Simulation summary

formula & symmetry & system & measured & functional & remark & result \\
\hline
BaCdSe2 & R-3m & at 6 GPa & - & DFT (PBE) & - & length of lattice vector a 4.298 Å; lattice constant c 20.03 Å; calculated density 6.337 g cm⁻³; average distance from each atom to its closest neighbor 2.925 Å; average of the 6 shortest interatomic distances from the Cd site 2.850 Å \\
alpha-lithium nitride & - & (10-10) in-plane biaxial strain of +3% & - & PET-MAD-S 1.6 (machine-learned potential) & - & E_strained − E_unstrained 7.898 meV atom⁻¹; mean in-plane normal stress in the tension-positive convention 3.682 GPa \\
monoclinic niobium oxide diiodide & C2 & uniaxial strain ε = -2% along [001] & - & optB86b-vdW & - & computed E_g^dir 0.817 eV \\
Mn5SbO12 & C2/m & +3.6% biaxial strain in the (001) plane & - & PBE+D3(BJ) & - & maximum spin magnetic moment on a single atom 2.923 μ_B; mean in-plane normal stress in the tension-positive convention 12.04 GPa \\
rhombohedral strontium hafnate & R3m & - & - & DFT (PBEsol) & - & average ε_∞ 4.422; long-wavelength index of refraction (isotropic average) 2.103; optical birefringence (extraordinary minus ordinary) -0.001 \\
CuAu-ordered In₀.₅Ga₀.₅Sb & P-4m2 & +2.4% strain along [100], no Poisson relaxation & - & DFT (PBE) & - & E_strained − E_unstrained 4.322 meV atom⁻¹; applied uniaxial stress (σ > 0 for tension) 1.677 GPa \\
NbMoSe4 & P21/m & - & - & PBE+D3(BJ) & - & mean density of states in a window of roughly ±0.4 eV centred on E_F 0.402 states/eV per atom \\
tetragonal divanadium hydride & I4₁/amd & (001) in-plane biaxial strain of -2% & unstrained VH0.5 (alloy): band gap = 0 eV (a metal, no gap) & DFT (PBEsol) & - & computed E_g 0.00 eV \\
tetragonal Ba₂ZrSnO₆ & P4/mmm & (001) in-plane biaxial strain of +1% & - & DFT (PBEsol) & - & lattice strain perpendicular to the (001) planes -0.545 % \\
SnBiSbSe₄ & - & two-dimensional structure & - & DFT (PBE) & - & computed E_g^dir 0.875 eV \\
cubic cesium lithium chromate & F-43m & (111) in-plane biaxial strain of +3% & - & DFT (PBE) & without LO-TO splitting & highest Γ-point phonon frequency 912 cm-1 \\
orthorhombic ordered W₀.₅Mo₀.₅N & Imm2 & uniaxial strain ε = -0.5% along [010] & - & DFT (PBEsol) & - & length of lattice vector a 2.836 Å; lattice constant b 11.32 Å; lattice constant c 4.914 Å; calculated density 12.96 g cm⁻³; average distance from each atom to its closest neighbor 2.160 Å; minimum first-shell distance around N 2.156 Å \\
cubic perovskite cesium lead bromide & - & uniaxial strain ε = -2.4% along [111] & - & SevenNet-l3i5 (machine-learned potential) & without LO-TO splitting & highest Γ-point phonon frequency 77 cm-1 \\
rock-salt strontium selenide & - & (001) in-plane biaxial strain of +3% & unstrained SrSe (Fm-3m): zone-centre TO phonon = 141 cm⁻¹ & DFT (PBEsol) & without LO-TO splitting & highest Γ-point phonon frequency 149 cm-1 \\
orthorhombic ordered FeSe₀.₇₅Te₀.₂₅ & Pmm2 & (001) in-plane biaxial strain of +1% & - & DFT (PBEsol) & - & length of lattice vector a 3.838 Å; lattice constant b 4.957 Å; lattice constant c 6.541 Å; calculated density 7.845 g cm⁻³; average distance from each atom to its closest neighbor 2.455 Å; minimum first-shell distance around Fe 2.398 Å \\
Cu7In3 & C2 & +2% uniaxial strain along [010] & - & DFT (PBE) & doubtful & applied uniaxial stress (σ > 0 for tension) 1.605 GPa \\